- bare monoclinic ZrO2(-111), Cl atom (bonded to 2 Zr of the surface) of reacted SiHCl3 (split into Cl2HSi (on O and Zr) and Cl (on Zr)), coverage 0.75 per nm²: r²SCAN ΔSCF on r²SCAN+rVV10 geometries (remark: not checked against measurements; other products may be lower) ΔEB(Cl 2p3/2) relative to Si-bonded Cl in SiHCl₃ gas -3.28 eV, Cl 2p3/2 initial-state shift vs. Si-bound Cl in SiHCl₃(g) -1.43 eV, final-state relaxation contribution to the Cl 2p3/2 chemical shift from chlorine bonded to silicon in the free SiHCl₃ molecule -1.85 eV
- IrSb [P6₃/mmc, #194], cell and coordinates from the r²SCAN meta-GGA: HSE06 + Boltzmann transport with a constant mean free path (remark: the same calculation in r2SCAN missed its lab check; the lattice has imaginary phonons at 295 K in one or more functionals) effective carrier density derived from the magnitude of the averaged Hall coefficient at 295 K 27.1 ×10²² cm⁻³, Hall mobility per nanometre of carrier mean free path (T = 295 K) 0.226 cm2/V·s
- hydroxylated (1̄11) face of monoclinic-phase HfO₂ bearing 2.3 terminal and 2.3 bridging OH groups per square nanometer, surface O atom (bonded to 3 Hf, and to Mo of the adsorbate; 1.1 Å below the adsorbate-free surface's top heavy atom) beside intact adsorbed MoO2Cl2, at a coverage of 0.76/nm²: HSE06 ΔSCF on r²SCAN+rVV10 geometries (remark: its lab check passed, but had no case like this) O 1s binding energy (referenced to the vacuum level of the adsorbate-free surface, calibrated to one measured line) 535.52 eV, EB(O 1s) − EB(substrate O 1s) 0.32 eV
- Si–O bond cleavage in Si(OH)₃-OGa(OH)₂(H₂O) (gallium silicate cluster model) by HF₂⁻ in aqueous solution, 3 added explicit waters, c(etchant) = 1 mol/L, associative path instead of the lowest path located: ωB97M-V/SMD//B3LYP-D4 (remark: this method missed its lab check; the metal has fewer neighbors than in many solids, so may react far more easily than its film; the metal may hold too few waters; forms with a further bridge, which can be much lower, were left out) effective activation Gibbs energy at 25 °C (maximum rise above the lowest preceding minimum, reactants included) 45.6 kJ mol⁻¹
- Ne–Se pair (neutral atoms, isolated), zero of energy at infinitely separated atoms, lowest electronic state obtained: scalar-relativistic MP2 (remark: not checked against measurements) pair interaction energy at an interatomic distance of 0.45 Å 938.7 eV, pair interaction energy at an interatomic distance of 0.5 Å 696.6 eV, pair interaction energy at an interatomic distance of 0.6 Å 408.6 eV, pair interaction energy at an interatomic distance of 0.7 Å 244.0 eV, pair interaction energy at an interatomic distance of 0.8 Å 143.9 eV, pair interaction energy at an interatomic distance of 0.9 Å 85.44 eV
- hydroxylated MgO(111), with 13.1 bridging OH per nm², surface Mg atom (bonded to 5 O; 1.1 Å below the adsorbate-free surface's top heavy atom; one of 3 alike) beside the adsorbed product of the step OH* + EtSH → SEt* + H2O, coverage 1.09 per nm²: HSE06 ΔSCF on r²SCAN+rVV10 geometries (remark: its lab check passed, but had no case like this; its calibration, in a metal, may not carry over; the product may have lower forms) Mg 2p3/2 binding energy (referenced to the vacuum level of the adsorbate-free surface, calibrated to one measured line) 51.76 eV
- combined attack of HF and H₃O⁺ on an Y(OH)₂(H₂O)-OY(OH)₂(H₂O) cluster representing Y₂O₃ with Y–O bond rupture in aqueous medium, pathway with the new ligand coordinating to the metal first, 3 additional explicit waters, preformed etchant complex at 1 mol/L: LC-ωPBE-D3(BJ)/SMD//B3LYP-D4 (remark: this method missed its lab check; the change with temperature is unreliable; rough, as its top isn't a saddle; the metal has fewer neighbors than in many solids, so may react far more easily than its film; the metal may hold too few waters; ωB97M-V's barriers on metals are below measured ones; forms with a further bridge, which can be much lower, were left out) per-bond log10 TST rate (rate in s⁻¹) for 1 M preassociated etchant at T = 80 °C 7.5
- CoH(PF₃)₃(ads) → Co(PF₃)₃(ads) + H(ads) on Si-terminated CoSi₂(111): rev-vdW-DF2 (remark: this method puts whole depositions too far uphill) energy change of the surface reaction, each species adsorbed on its own -0.21 eV
- adsorbed SiHN(C(CH₃)(NCH₃))(CH₃) on the (111) surface of copper: RPBE//rev-vdW-DF2 (remark: the same calculation in rev-vdW-DF2 missed its lab check) formation energy referenced to gas-phase CH₄, NH₃, SiH₄ and H₂ 5.69 eV
- InGaZnO₄ quenched into the amorphous state at 3 K ps⁻¹, O atom (bonded to 2 In and 1 Ga at 1.85 to 2.11 Å), quenched sample no. 4, free of defects: r²SCAN (remark: such values missed their lab check; a learned potential made the glass) ¹⁷O C_Q 5.08 MHz, quadrupole asymmetry parameter η 0.13
- reaction Mo(N(CH3)2)4* → Mo(CH3NCH2)(N(CH3)2)3* + H* on Mo(110) precovered with 3.4 C2H5 per nm², 1.75 nm² surface supercell: harmonic transition-state theory on RPBE//rev-vdW-DF2 (remark: may be too fast, as any rise to the separated fragments isn't counted; the reactant is unbound in this method, so this means little) log10 k_fwd (s⁻¹) at 200 °C 8.8, log10 k_fwd (s⁻¹) at 300 °C 9.5, log10 k_fwd (s⁻¹) at 400 °C 10.0
- gaseous PH3, name: phosphine: B2GP-PLYP-D3(BJ)//ωB97X-D3(BJ) vertical ionization potential 10.44 eV
- non-crystalline Al₂O₃ with 7.2 F atoms per square nanometre, reaction Al(PMe3)2* + 3 F* → Al vacancy + AlF3(PMe3)2(g) at a top Al atom (originally bonded to 2 O and 2 F), surface unit cell of 1.11 nm²: ωB97M-V//r²SCAN+rVV10 (remark: not checked against measurements; a state may be metastable; crowded by its periodic images; one patch of a glass that a learned potential made; the surface is metastable, as it has a lower form) energy to desorb the etch product 2.89 eV
- amorphous In-Ga oxide (In:Ga = 3:1), O atom (bonded to 2 In and 1 Ga; 2.97 Å from the defect) at interstitial H (charge -1; as H on metal; nearest metals In at 1.8 Å, In at 2.0 Å, Ga at 2.8 Å, In at 3.0 Å and Ga at 3.7 Å): r²SCAN (remark: such values missed their lab check; a learned potential made the glass; usually not the lowest form at this charge) ¹⁷O C_Q 5.74 MHz, quadrupole asymmetry parameter η 0.06
- the gas-phase dissociation SbF3⁻ → SbF2⁻ + F: ωB97M-V//ωB97X-D3(BJ) (remark: not checked against measurements) 0 K dissociation energy 4.55 eV
- V_O defect in amorphous Ga-Zn oxide, Ga/Zn = 1/1, sample #4, 162 atoms: HISS (remark: a learned potential made the glass; not checked against measurements; corrected for the glass's own relaxation) (+2/0) charge transition level below the conduction band minimum, between the most stable site of each charge state 0.41 eV
- polar orthorhombic (Pca21) Hf0.5Zr0.5O2 with La on 3.12% of the cation sites, Sc on 3.12% of the cation sites and compensating vacancies on 1.56% of the O sites, stress-free, one quasi-random Hf15Zr15LaScO63 cell, uniform polarization reversal with the polar and spacer layers swapping roles: r²SCAN (remark: not checked against measurements) energy difference between the reversed and initial states at fixed dopant positions 14.0 meV per formula unit, c-axis spontaneous polarization, half the polarization change on switching 46.5 μC cm⁻²
- amorphous SiO₂ film surface with an areal OH density of 4.1/nm², reaction O-H* + MoCl5 → O-MoCl4* + HCl at a full inhibitor layer of tris(dimethylamino)(methyl)silane (bound by SiMe(NMe2)3 + H* → SiC5H15N2* + C2H7N; 1.4 per nm²), less one molecule per cell,, cell footprint 1.45 nm², gas pressure set to 10 Pa: transition-state theory on HSE06-D3(BJ)//r²SCAN+rVV10 (remark: not checked against measurements; one patch of a glass that a learned potential made; the slab has a lower form; with estimated vibrations) log10(net TOF / s⁻¹) at 250 °C, without competing reactions 3.7, log10(net TOF / s⁻¹) at 400 °C, without competing reactions 2.7, log10(net TOF / s⁻¹) at 550 °C, without competing reactions 2.0
- the gas-phase dissociative ionization e⁻ + InH2(NMe3) → InH(NMe3) + H⁺ + 2 e⁻: CCSD(T)//ωB97X-D3(BJ) (remark: not checked against measurements) 0 K thermochemical threshold energy 15.25 eV
- regular As-As bond near the Al₂O₃/As-terminated In₀.₅Ga₀.₅As(001) interface, 1.2 Å into the In0.5Ga0.5As from interface 2, the lower As-terminated (001) face of In0.5Ga0.5As against Al2O3, total charge 0, reaction: As-As + H2 → As-H + H-As: r²SCAN+rVV10 (remark: one path at one site in one model; not checked against measurements) reaction energy (negative = exothermic) -0.06 eV
- CH₃CH(CH₃)OH* decomposition to CH₃CH(CH₂)OH* + H* over Ru(0001) in the presence of coadsorbed ethylcyclopentadienyl (EtCp) at 1.9 nm⁻², 1.59 nm² surface supercell: harmonic transition-state theory on optB88-vdW//rev-vdW-DF2 (remark: the same calculation in rev-vdW-DF2 missed its lab check on clean surfaces' barriers; may be too fast, as any rise to the separated fragments isn't counted) log10 k_fwd (s⁻¹) at 200 °C 2.3, log10 k_fwd (s⁻¹) at 300 °C 4.0, log10 k_fwd (s⁻¹) at 400 °C 5.2
- wurtzite-structure Al₀.₆₇Sc₀.₃₃N containing 4.17 at.% magnesium and 4.17 at.% hafnium relative to total cations, zero stress, one Al₂₈Sc₁₆Hf₂Mg₂N₄₈ special quasirandom structure (SQS): LDA ε⊥^S (static, E ⊥ c) 9.98, static dielectric constant parallel to c at constant strain, ε∥^S 14.81
- Mg–Ga pair (neutral atoms, isolated), energy: CM frame, scattering: classical, potential: repulsive part, state: lowest found: scalar-relativistic ωB97M-V (remark: not checked against measurements) MTCS at 100 eV 2.96 Å², MTCS at 300 eV 1.74 Å², MTCS at 1000 eV 0.843 Å², MTCS at 3000 eV 0.386 Å²
- α-GaN, nitrogen self-interstitial (Nᵢ), charge +2, spin 1/2, about C1 symmetry, nucleus: Ga with 4 N at 1.87 to 2.12 Å, 2.12 Å from the atom with the most spin: r²SCAN on HSE06 geometries (remark: the isotropic part lacks core polarization; in a test radical the isotropic part was over 25% off the all-electron value) ⁶⁹Ga isotropic hyperfine coupling -2.28 MHz, b(⁶⁹Ga) (axial hf term, A∥ = a + 2b) 2.00 MHz
- a stack of α-In2Se3-type In2S3 (fourfold side up), α-In2Se3-type In2S3 (fourfold side down) and α-In2Se3-type In2S3 (fourfold side down) (bottom to top) in AcBbA BcCaB CaAbC stacking, sites lettered from the bottom, anions in capitals: HSE06 on r²SCAN+rVV10 geometries (remark: not checked against measurements) fraction of the CBM probability density in layer 2 from the bottom 50 %, fraction of the CBM probability density in layer 3 from the bottom 2 %
- B at the coincidence interface of Rh(111) with N-terminated wurtzite AlN(000-1), one solute atom per 0.75 nm², matched at 4:3 surface cells, rotated by 30°, AlN strained by -0.1% and -0.1%: r²SCAN (remark: this method missed its lab check; an idealized interface, with no sites tried inside the AlN; includes a transfer of charge that parted faces wouldn't have) Rice-Wang ΔW_sep per solute, solute retained on the cleaved AlN surface (< 0 embrittling) -2.73 eV, change in Griffith work of interfacial separation due to the solute, per unit area, solute on the AlN free surface after cleavage -0.58 J m⁻²
- aluminum- and yttrium-doped Pca2_1 ZrO₂ with the two dopants on 3.12% and 3.12% of the cation sites respectively and 1.56% of the O sites vacant for charge compensation, 0 GPa, Zr₃₀AlYO₆₃ quasirandom supercell, single configuration, single domain, 1-axis on the long axis, 3-axis on the polarization vector as defined from cubic fluorite: GGA-PBEsol (remark: not checked against measurements) stiffness coefficient C11 324 GPa, stiffness coefficient C22 363 GPa, stiffness coefficient C33 360 GPa, stiffness coefficient C23 124 GPa, stiffness coefficient C13 102 GPa, stiffness coefficient C12 131 GPa
- 4H-SiC(0001):OH (1 OH per top Si), band of the antisymmetric C-H stretch of CH3 bonded to Si (6 modes per cell) at the reacting site after the step O-H* + SiMe3(NMe2) → O-SiMe3* + HNMe2, 1.0 nm² supercell: GGA-PBEsol (remark: not checked against measurements; an idealized termination; the product may have lower forms; rough, from few k-points) integrated IR absorption intensity per cell, summed over both in-plane polarisations 32 km/mol
- gaseous SiH2FI⁻, doublet, anion of: fluoroiodosilane: ωB97X-D3(BJ) Hirshfeld spin population on the F atom 0.08, Hirshfeld spin population on the I atom 0.22
- AlMeCl2 adsorbed on bare Si(100), with buckled dimers (p(2×2)), intact molecule, surface coverage 0.85 nm^-2: RPBE-D3//r²SCAN+rVV10 (remark: the same calculation in r2SCAN+rVV10 missed its lab check; counts from the monomer, though the vapour can be largely dimers; at best metastable, as a reacted form is lower in r2SCAN+rVV10) adsorption energy, defined as E(adsorbate/surface) − E(surface) − E(free adsorbate) -1.78 eV
- HfZrO4 [Pc], F on O's site next to a vacancy of Zr, polar orthorhombic phase, Hf and Zr in alternate (001) planes, charge -1, on the O site with 2 Hf at 2.04 to 2.13 Å and 1 Zr at 2.17 Å, atom: F with 2 Hf at 2.06 to 2.13 Å and 3 O at 2.61 to 2.66 Å, part of the defect: r²SCAN ΔSCF (remark: such values missed their lab check, which had only other elements) ΔEB(F 1s) relative to F_O (q = +1) -1.05 eV, F 1s initial-state CLS vs. F_O (q = +1) -1.10 eV, F 1s XPS shift due to final-state effects (referenced to fluorine substituting for oxygen in the +1 charge state) 0.05 eV
- CuInP₂S₆ (monolayer, structure type CuInP₂S₆), biaxially strained by +2%, optimized starting from a polar structure, up-polarized: r²SCAN+rVV10 (remark: not checked against measurements) cell parameter a 6.208 angstrom, thickness between the outermost atomic planes 3.33 angstrom, out-of-plane 2D polarization (positive upward) 4.380 pC/m, V(top vacuum) − V(bottom vacuum) 0.495 V, mean in-plane 2D stress (positive if tensile) 1.76 N/m